[PBEsol] rhombohedral SnGeTe₂ (R3̄m, rhombohedral): length of lattice vector a = 4.306 angstrom, length of lattice vector c = 21.20 angstrom, D_calc = 6.534 g/cm³, mean NN distance = 3.014 angstrom